At the DFT-PBEsol level, orthorhombic ZrSnSi₄C₂Ge₄ (Pmm2) (2 + 2 superlattice) shows a mean distance from Zr to its 2 nearest neighbours of 2.172 Å.